Calculated properties

Crystal  Symmetry  Method  Remark  Result  experiment
LaAuGa  P-6m2  DFT (r2SCAN)  -  gallium 4s occupation number per atom 1.3; centre of gravity of the occupied Ga 4s states with respect to the Fermi energy -6.21 eV; gallium 4p occupation number per atom 2.3; centre of gravity of the occupied Ga 4p states with respect to the Fermi energy -2.07 eV  -
C28H28Cl6Fe2N4O2S2  P-1  r2SCAN+rVV10  -  electron effective mass for density of states calculations 9.8 mₑ; effective density of states in the conduction band at 300 K 7.7e+20 cm^-3; E_CB2 − E_CB1 0.03 eV; hole DOS mass m_dh 32 mₑ; effective density of states at the valence band edge at 300 K 4.5e+21 cm^-3; E(VB) − E(VB−1) 0.00 eV  -
K2TlVCl6  P-1  hybrid DFT (HSE06)  -  calculated smallest direct band-gap energy E_g,dir 2.88 eV; calculated SOC-corrected band gap 2.77 eV  -
Cs2Na(CO3)2  R-3m  DFT (r2SCAN)  -  Bader volume averaged over Cs sites 32.2 Å^3; Bader volume averaged over Na sites 9.0 Å^3; Bader volume averaged over C sites 3.1 Å^3; Bader volume averaged over O sites 16.8 Å^3  -
In4Se3S  Pmn2_1  r2SCAN+rVV10  elastically unstable  elastic constant C44 -6.8 GPa; elastic constant C55 6.6 GPa; elastic constant C66 -8.4 GPa  -
PbZr3O8  I-42m  r2SCAN shifted to the HSE06 gap  -  n_∞ 2.24; high-frequency dielectric constant 5.02; refractive index n (λ = 589 nm) 2.32; double refraction at long wavelengths 0.122; birefringence Δn at 589 nm 0.133; Abbe number 22  -
FeVO3  P2_1/c  r2SCAN+U  -  site-averaged Fe spin moment (incl. induced contributions) 4 μ_B; site-averaged V spin moment (incl. induced contributions) 1 μ_B  -
Rb2UBrCl6  P1  r2SCAN+U shifted to the HSE06 gap  -  n_∞ 1.69; high-frequency dielectric constant 2.86; refractive index n (λ = 589 nm) 1.54; double refraction at long wavelengths 0.088; birefringence Δn at 589 nm 0.201; photon energy at which the direct absorption coefficient reaches 1 μm⁻¹ 1.70 eV  -
HgSb2  Cmcm  r2SCAN+rVV10  -  heat of formation 0.06 eV per atom  -
changchengite (BiIrS)  -  DFT (r2SCAN)  -  shear modulus 81.9 GPa; Young's modulus E 205 GPa; lateral contraction ratio ν 0.25; volumetric mass density 12.2 g cm⁻³; B 137 GPa; universal anisotropy factor A_U 0.16  density 12.41 g/cm³ (pyrite type, 298 K, ordered, X-ray density)
ScZrAgIn  F-43m  DFT (r2SCAN)  -  reflectivity for light of wavelength 450 nm 42 %; reflectivity for light of wavelength 550 nm 47 %; reflectivity for light of wavelength 633 nm 47 %; reflectivity for light of wavelength 650 nm 48 %  -
triiron carbide  P6_322  DFT (r2SCAN)  -  ħω_p (intraband, unscreened) 3.73 eV; lowest of the three principal unscreened plasma energies 3.44 eV; lowest plasmon energy ħω_pl 10.67 eV; α_s (opaque sample) 43 %; daylight transmittance of a 10 nm film 21 %; spectral width of the hyperbolic regime 0.00 eV  -
Nb14WFe  P4/mmm  DFT (r2SCAN)  -  worst-axis resistivity scaling figure of merit ρ_0 × λ 6.37 ×10⁻¹⁶ Ω m²; current spin polarisation P -12 %  -
Y5NiIr4  P4/mmm  DFT (r2SCAN)  -  distance between the nearest yttrium and iridium atoms 2.93 Å; distance between the nearest yttrium and nickel atoms 2.94 Å  -
KTl2ZnF5  Immm  hybrid DFT (HSE06)  -  calculated smallest direct band-gap energy E_g,dir 4.44 eV; calculated SOC-corrected band gap 4.29 eV; calculated smallest direct gap including spin–orbit coupling (SOC) 4.29 eV  -
AlZr4Se8  F-43m  DFT (r2SCAN)  -  elastic constant C11 95.6 GPa; elastic constant C12 43.8 GPa; elastic constant C44 28.3 GPa  -